Calculated properties

Q: What does rev-vdW-DF2 give for CH2C(O)CHC(CH)O(a) → CH2C(O)CHC(C)O(a) + H(a) on the Mo(321) facet (remark: this method missed its lab check)?
A: The activation barrier from the adsorbed reactant is 0.30 eV.

Q: What does HSE06 on r2SCAN geometries give for an O atom (neighbours Zn at 1.99 Å (which has 4 O), Zn at 2.01 Å (4 O), Zn at 2.03 Å (3 O), Zn at 2.04 Å (4 O); 3.33 Å from the defect) at an O vacancy holding two H (charge 0; as two H on metals; the missing O was bonded to 2 In and 2 Zn; nearest metals Zn at 1.9 Å, Zn at 2.3 Å, In at 2.4 Å, In at 2.6 Å and Zn at 2.7 Å) in amorphous In-Zn-O with In:Zn = 1:3 (remark: such values missed their lab check; a learned potential made the glass; includes a lasting rearrangement of the glass)?
A: The quadrupole coupling C_Q of ¹⁷O is 4.17 MHz and the field-gradient asymmetry η is 0.55.